## zinc tin fluoride (ZnSnF4) (P-1, triclinic), (1-11) face
r²SCAN+rVV10 results
surface energy σ: 0.47 J m⁻²

## CdCu2S2SiTe2 (C2, monoclinic), neutral missing S atom
r²SCAN+rVV10 results
vacancy-induced change in total magnetic moment: 0.00 Bohr magnetons

## pyrochlore scandium pyrosilicate, P interstitial defect
r²SCAN, against HSE06's band edges results
defect donor level below the conduction band edge: 1.26 eV
acceptor level above the VBM: 4.41 eV
trap depth of the deepest defect level, relative to the nearest band edge: 2.27 eV

## barium titanium oxide (Ba4Ti3O10) (Fmm2, orthorhombic), start: r²SCAN
GW (G0W0@r²SCAN) results
calculated electronic band gap: 4.16 eV